formula & symmetry & theory & result \\
\hline
NiCuF$_{5}$ & P$\bar{1}$, no. 2 & r2SCAN+U & nearest-neighbour Cu–F distance 1.76 angstrom; nearest-neighbour Ni–F distance 1.89 angstrom \\
BaGdFe2O5 & Pmma & r2SCAN+U & nearest-neighbour Fe–O distance 1.89 angstrom; nearest-neighbour Gd–O distance 2.42 angstrom; nearest-neighbour Ba–O distance 2.80 angstrom \\
Ca(HF2)2 & Fddd & r²SCAN & nearest-neighbour H–F distance 1.14 angstrom; nearest-neighbour Ca–F distance 2.34 angstrom \\
KAlF4 & P4/mbm & r²SCAN & nearest-neighbour Al–F distance 1.77 angstrom; nearest-neighbour K–F distance 2.84 angstrom \\
V$_{4}$Bi$_{6}$SrO$_{20}$ & P$\bar{1}$, no. 2 & r²SCAN & nearest-neighbour V–O distance 1.70 angstrom; nearest-neighbour Bi–O distance 2.13 angstrom; nearest-neighbour Sr–O distance 2.52 angstrom \\
LiCaUF8 & I-4, no. 82 & r2SCAN+U & nearest-neighbour Li–F distance 1.90 angstrom; nearest-neighbour U–F distance 2.17 angstrom; nearest-neighbour Ca–F distance 2.29 angstrom \\
BaPb2IF5 & P4/nmm & r²SCAN & nearest-neighbour Pb–F distance 2.29 angstrom; nearest-neighbour Ba–F distance 2.78 angstrom; nearest-neighbour Pb–I distance 3.61 angstrom \\
Sn$_{2}$P$_{2}$S$_{6}$ & P2$_{1}$/c, no. 14 & r²SCAN & nearest-neighbour P–S distance 2.02 angstrom; nearest-neighbour Sn–S distance 2.70 angstrom \\
GaCd$_{2}$CuS$_{4}$ & Cm, no. 8 & r²SCAN & nearest-neighbour Ga–S distance 2.28 angstrom; nearest-neighbour Cu–S distance 2.30 angstrom; nearest-neighbour Cd–S distance 2.45 angstrom \\
PdNaPS$_{4}$ & I4/mcm, no. 140 & r²SCAN & nearest-neighbour P–S distance 2.05 angstrom; nearest-neighbour Pd–S distance 2.34 angstrom; nearest-neighbour Na–S distance 3.10 angstrom \\
AlCaSiH & P3m1, no. 156 & r²SCAN & nearest-neighbour Al–H distance 1.73 angstrom; nearest-neighbour Ca–H distance 2.42 angstrom; nearest-neighbour Al–Si distance 2.44 angstrom \\
MoGdO$_{4}$F & P2$_{1}$/c, no. 14 & r²SCAN & nearest-neighbour Mo–O distance 1.73 angstrom; nearest-neighbour Gd–F distance 2.26 angstrom \\
Si7C & P-43m & r²SCAN & nearest-neighbour Si–C distance 2.01 angstrom; d$_{NN}$(Si–Si) 2.32 angstrom \\
SrRbPO$_{4}$ & Pnma, no. 62 & r²SCAN & nearest-neighbour P–O distance 1.54 angstrom; nearest-neighbour Sr–O distance 2.58 angstrom; nearest-neighbour Rb–O distance 2.77 angstrom \\
Nb$_{3}$Ba$_{4}$O$_{10}$ & I4/mmm, no. 139 & r²SCAN & nearest-neighbour Nb–O distance 2.03 angstrom; nearest-neighbour Ba–O distance 2.69 angstrom \\
Au$_{2}$BaGeSe$_{4}$ & I222, no. 23 & r2SCAN+rVV10 & nearest-neighbour Ge–Se distance 2.38 angstrom; nearest-neighbour Au–Se distance 2.45 angstrom; nearest-neighbour Ba–Se distance 3.38 angstrom \\
V$_{2}$BiYO$_{8}$ & I$\bar{4}$m2, no. 119 & r²SCAN & nearest-neighbour V–O distance 1.71 angstrom; nearest-neighbour Y–O distance 2.33 angstrom; nearest-neighbour Bi–O distance 2.36 angstrom \\
matlockite-type PbIF & - & r2SCAN+rVV10 & nearest-neighbour Pb–F distance 2.55 angstrom; nearest-neighbour Pb–I distance 3.36 angstrom \\
AlLi$_{3}$H$_{6}$ & R$\bar{3}$, no. 148 & r²SCAN & nearest-neighbour Al–H distance 1.73 angstrom; nearest-neighbour Li–H distance 1.89 angstrom \\
In$_{3}$Rh$_{2}$Hf$_{3}$ & P$\bar{6}$2m, no. 189 & r²SCAN & nearest-neighbour Hf–Rh distance 2.76 angstrom; nearest-neighbour Rh–In distance 2.92 angstrom \\
KAu(NO3)4 & P21/c & r²SCAN & nearest-neighbour N–O distance 1.21 angstrom; nearest-neighbour Au–O distance 2.01 angstrom; nearest-neighbour K–O distance 2.75 angstrom \\
KReF8 & P4/nmm & r²SCAN & nearest-neighbour Re–F distance 1.89 angstrom; nearest-neighbour K–F distance 2.86 angstrom \\
NH$_{4}$B$_{3}$O$_{5}$ & C2/c, no. 15 & r²SCAN & nearest-neighbour N–H distance 1.02 angstrom; nearest-neighbour B–O distance 1.36 angstrom \\
Li$_{4}$CaB$_{2}$O$_{6}$ & Pnnm, no. 58 & r²SCAN & nearest-neighbour B–O distance 1.37 angstrom; nearest-neighbour Li–O distance 1.92 angstrom; nearest-neighbour Ca–O distance 2.32 angstrom \\